First-principles data

Compound & Case & Functional & CN_eff(Y) & Mean interatomic distance from Y to its bonded neighbors [Å] & CN_eff(Hf) & Mean interatomic distance from Hf to its bonded neighbors [Å] & CN_eff(Nb) & Mean interatomic distance from Nb to its bonded neighbors [Å] \\
\hline
non-polar orthorhombic (Pbcn) HfO2 with Y on 6.25% of the cation sites and Nb on 6.25% of the cation sites & clamped to the polar phase's (001) plane at -2% biaxial strain, in its own lowest orientation, one quasi-random Hf28Y2Nb2O64 cell & r2SCAN+rVV10 & 5.8 & 2.217 & 5.8 & 2.074 & 5.5 & 1.977 \\